Simulation summary

Hf5Te4 in I4/m, no. 87, (101) face, film thickness 7.0 Å by SOGGA (remark: doubtful: it includes the strain energy of another functional's geometry) => specific surface energy 1.33 J m-2
Mg8LaSb6 in R-3, no. 148 by PET-OMat-S (machine-learned potential) => arithmetic mean of the Voigt and Reuss shear moduli 18.26 GPa, E_VRH 47.62 GPa, C11 64.19 GPa, C12 34.43 GPa, C13 26.91 GPa, C33 60.15 GPa
In6GaPAs6 in P1, no. 1 by r²SCAN50 => calculated largest gap near E_F 2.368 eV, calculated E_gap (HOMO-LUMO) 2.368 eV
LaCuO3 in Ama2, no. 40, (010) face, film thickness 6.3 Å by r²SCAN => specific surface energy 1.05 J m-2
thiodithiazyl dichloride in P21, no. 4, sheet, number of layers: 2 by rVV10 => electron effective mass m* 1.05 m_0
TiSn3S8 in P3m1, no. 156, P dopant on a S site (site 6 of 8), site fraction 1/24 by rVV10 (remark: doubtful: the moment doesn't fit the electron count, so bands are partly filled on this k-mesh) => total magnetic moment per cell 0.749 μ_B, largest local spin magnetic moment μ_spin 0.203 μ_B
RaAs2O6 in P-31m, no. 162, (10-11) face, film thickness 10.4 Å by HISS => calculated bandgap energy 5.78 eV
Au5Cu in P4/mmm, no. 123, (110) face, film thickness 8.1 Å by GGA-PBEsol => electronic density of states near the Fermi level (within about 0.2 eV) 0.320 states/eV per atom
Ta2RuN3 in P-62m, no. 189 by r²SCAN => formation energy -0.86 eV atom⁻¹
Ta7Mo, (100) film, ~9 Å slab cut parallel to {110} of the cubic parent structure, with Mn occupying the outermost Mo sites by r²SCAN => electronic density of states near the Fermi level (within about 0.2 eV) 1.098 states/eV per atom
Ga5Al3N5P3 in P3m1, Ge substituting for Ga (site 4 of 5), 1 in 15 by r²SCAN => substitution energy 1.60 eV
Mn4ZnN3 in P63/mmc, no. 194 by r²SCAN => electronic density of states near the Fermi level (within about 0.4 eV) 0.472 states/eV per atom, spin polarization P close to the Fermi level 13.71 %, largest local spin magnetic moment μ_spin 3.557 μ_B
Ca3Pt2In3 in P31m, no. 157 by HSE => electronic density of states near the Fermi level (within about 0.4 eV) 0.451 states/eV per atom
Zr5Ti3Se8 in Cm, no. 8 by GGA-PBEsol (remark: doubtful: the cell and its end members may not have kept one structure) => enthalpy of mixing ΔH_mix from the Pnma end members TiSe and ZrSe 43.58 meV/atom
B6N5P in Pmm2, no. 25, neutral B vacancy (site 2 of 4), 48-atom supercell, referenced to the pure elements by PET-OMat-S (machine-learned potential) => energy of formation 4.64 eV
Cu2ZnAl2 in Pmmn, no. 59 by optB86b-vdW (remark: doubtful: it includes the strain energy of another functional's geometry) => formation energy -0.15 eV atom⁻¹
Ba3AlSn2O9 in P-3m1, no. 164, neutral interstitial Al, 30-atom supercell, referenced to the pure elements by GGA-PBEsol => energy of formation -2.33 eV
RbNa2AsCl6 in R-3, no. 148 by r²SCAN (remark: doubtful) => harmonic average of the effective mass of holes over crystal directions 6.495 m_0
CaYNi2As2 in P-3m1, no. 164, Na dopant on a Ca site, site fraction 1/4 by HSE => substitution energy 1.93 eV
In4AlP3As2 in Imm2 by HSE => formation energy -0.40 eV atom⁻¹
RhSbSe4 in C2/m by PET-MAD-S 1.6+D3(BJ) (machine-learned potential) (remark: without LO-TO splitting) => highest optical phonon frequency at Γ 241 cm^-1
Rh2Cu in P-3m1, no. 164, neutral Rh vacancy, 27-atom cell, Rh-rich growth conditions by r²SCAN => energy of formation 1.78 eV
Y9Al3N2 in P-3m1, no. 164, neutral interstitial N, 28-atom supercell, referenced to the pure elements by HSE (remark: doubtful: it includes the strain energy of another functional's geometry) => energy of formation -4.73 eV
Ta5Ru6Cu in Immm, no. 71, neutral Ta vacancy (site 1 of 3), supercell of 24 atoms by r²SCAN => electronic density of states near the Fermi level (within about 0.4 eV) 0.386 states/eV per atom